{"formula": "Pt₃Rh on a zirconia substrate", "xc": "r2SCAN meta-GGA", "remark": "a learned potential made the glass", "metal work function after separation from the dielectric [eV]": 5.20, "W_sep (unrelaxed) [J/m²]": 1.61}
{"formula": "Nb₂Ti₂O₉/4H-SiC stack", "xc": "r2SCAN meta-GGA", "remark": "a learned potential made the glass", "volumetric mass density of the gate dielectric [g/cc]": 3.20, "insulator's high-frequency relative permittivity ε∞": 3.85}
{"formula": "cubic potassium fluoride (100) with a rhombohedral alumina (112̄3) overlayer", "xc": "r2SCAN+rVV10 with HSE06 band edges", "valence band step from KF to Al₂O₃ [eV]": 2.71, "conduction band step from KF to Al₂O₃ [eV]": 2.50}
{"formula": "junction between In₀.₀₆₂₅Ga₀.₉₃₇₅As₀.₆₂₅P₀.₃₇₅ and Al₀.₅Ga₀.₅As₀.₈₁₂₅Sb₀.₁₈₇₅, strained to GaAs (110)", "xc": "HSE06 + spin-orbit coupling", "conduction band step from In₀.₀₆₂₅Ga₀.₉₃₇₅As₀.₆₂₅P₀.₃₇₅ to Al₀.₅Ga₀.₅As₀.₈₁₂₅Sb₀.₁₈₇₅ [eV]": 0.149, "valence band step from Al₀.₅Ga₀.₅As₀.₈₁₂₅Sb₀.₁₈₇₅ to In₀.₀₆₂₅Ga₀.₉₃₇₅As₀.₆₂₅P₀.₃₇₅ [eV]": -0.199, "calculated Eg(In₀.₀₆₂₅Ga₀.₉₃₇₅As₀.₆₂₅P₀.₃₇₅) [eV]": 1.51, "calculated Eg(Al₀.₅Ga₀.₅As₀.₈₁₂₅Sb₀.₁₈₇₅) [eV]": 1.46}
{"formula": "cubic cesium lead fluoride (100) covered by cubic barium selenide (100)", "xc": "r2SCAN+rVV10", "interfacial work of separation [J/m²]": 0.659, "shortest film–substrate distance [Å]": 2.70, "interfacial dipole shift [eV]": 1.63}
{"formula": "orthorhombic MgTe₂O₅ (010) covered by cubic silver (100)", "xc": "r2SCAN+rVV10", "shortest film–substrate distance [Å]": 2.35, "interfacial dipole shift [eV]": 0.167}
{"formula": "cubic LiZn (100) covered by cubic dititanium carbide (100)", "xc": "r2SCAN+rVV10", "interfacial work of separation [J/m²]": 2.54, "shortest film–substrate distance [Å]": 2.01, "Φ(Ti₂C) − Φ(LiZn) [eV]": 0.509}
{"formula": "cubic indium oxide (100) with an orthorhombic disilicon dinitride oxide (110) overlayer", "xc": "r2SCAN+rVV10 with HSE06 band edges", "valence band step from In₂O₃ to Si₂N₂O [eV]": 1.37, "conduction band step from In₂O₃ to Si₂N₂O [eV]": 5.41}
{"formula": "scandium oxybromide/platinum dioxide vdW heterojunction", "xc": "r2SCAN+rVV10", "Eb [meV/Å^2]": 12.5, "interlayer separation [Å]": 3.03, "dipole-induced potential step at the interface [eV]": -0.0657}
{"formula": "I4/mmm Bi2O2Te(103) on Cmce Bi2TeO6(111)", "xc": "r2SCAN+rVV10 with HSE06 band edges", "valence band step from Bi₂TeO₆ to Bi₂O₂Te [eV]": 2.13, "conduction band step from Bi₂TeO₆ to Bi₂O₂Te [eV]": -0.639}
{"formula": "junction between GaAs₁₋ₓPₓ (x = 0.5) and aluminum arsenide, strained to GaAs (001)", "xc": "HSE06 + spin-orbit coupling", "conduction band step from GaAs₀.₅P₀.₅ to AlAs [eV]": -0.198, "valence band step from AlAs to GaAs₀.₅P₀.₅ [eV]": 0.435, "calculated Eg(GaAs₀.₅P₀.₅) [eV]": 1.73, "calculated Eg(AlAs) [eV]": 1.97}
{"formula": "orthorhombic barium metaniobate (010) covered by cubic silver (111)", "xc": "r2SCAN+rVV10", "shortest film–substrate distance [Å]": 2.40, "interfacial dipole shift [eV]": 0.561}
{"formula": "Fm-3m CaSe(100) on I-42d AgInSe2(101)", "xc": "r2SCAN+rVV10", "interfacial work of separation [J/m²]": 0.357, "shortest film–substrate distance [Å]": 2.77, "interfacial dipole shift [eV]": -1.03}
{"formula": "hexagonal Al₅C₃N (0001) covered by cubic calcium (111)", "xc": "r2SCAN+rVV10", "shortest film–substrate distance [Å]": 2.81, "interfacial dipole shift [eV]": 0.497}
{"formula": "tetragonal copper indium diselenide (101) with an orthorhombic zinc orthostannate (001) [spinel (100)] overlayer", "xc": "r2SCAN+rVV10 with HSE06 band edges", "valence band step from CuInSe₂ to Zn₂SnO₄ [eV]": -1.76, "conduction band step from CuInSe₂ to Zn₂SnO₄ [eV]": 0.317}
{"formula": "β-Al0.5In0.5GaO3/β-Al1.5In0.5O3 on β-Al0.5In0.5GaO3(010)", "xc": "a dielectric-dependent hybrid + spin-orbit coupling", "remark": "this method failed a lab check: barrier for holes", "valence band step from β-Al₁.₅In₀.₅O₃ to β-Al₀.₅In₀.₅GaO₃ [eV]": 0.402}
{"formula": "cubic cadmium telluride (110) covered by cubic platinum (110)", "xc": "r2SCAN+rVV10", "shortest film–substrate distance [Å]": 2.59, "interfacial dipole shift [eV]": 0.941}
{"formula": "tetragonal yttrium disilicide (001)/cubic cadmium sulfide (110) contact", "xc": "r2SCAN+rVV10 with HSE06 band edges", "remark": "this method failed a lab check: a barrier's change between two metals on one substrate", "n-SBH [eV]": 0.124, "p-SBH [eV]": 1.99}
{"formula": "junction between β-Ga₂O₃ and β-(InₓGa₁₋ₓ)₂O₃ (x = 0.25), strained to β-In₀.₂₅Ga₁.₇₅O₃ (001)", "xc": "a dielectric-dependent hybrid + spin-orbit coupling", "remark": "this method failed a lab check: barrier for holes", "valence band step from β-In₀.₅Ga₁.₅O₃ to β-Ga₂O₃ [eV]": -0.00428}
{"formula": "orthorhombic InGaN₂ (010) [wurtzite (10-10)] covered by cubic nickel (111)", "xc": "r2SCAN+rVV10", "remark": "this method failed a lab check: work of separation", "interfacial work of separation [J/m²]": 2.58}
{"formula": "tetragonal SrZnF₄ (112) with a hexagonal thallium indium disulfide (0001) overlayer", "xc": "r2SCAN+rVV10 with HSE06 band edges", "valence band step from SrZnF₄ to TlInS₂ [eV]": 6.17, "conduction band step from SrZnF₄ to TlInS₂ [eV]": -0.705}
{"formula": "cubic titanium nitride (100) covered by orthorhombic gallium (001)", "xc": "r2SCAN+rVV10", "interfacial work of separation [J/m²]": 1.08, "shortest film–substrate distance [Å]": 2.15, "Φ(Ga) − Φ(TiN) [eV]": 1.41}
{"formula": "I41/amd WB(001) on R3m InGaZnO4(11-20)", "xc": "r2SCAN+rVV10 with HSE06 band edges", "remark": "this method failed a lab check: a barrier's change between two metals on one substrate", "n-SBH [eV]": 0.423, "p-SBH [eV]": 2.56}
{"formula": "CdS/CdSe on CdS0.5Se0.5(110)", "xc": "HSE06 + spin-orbit coupling", "conduction band step from CdS to CdSe [eV]": -0.00805, "valence band step from CdSe to CdS [eV]": -0.575, "calculated Eg(CdS) [eV]": 1.94, "calculated Eg(CdSe) [eV]": 1.35}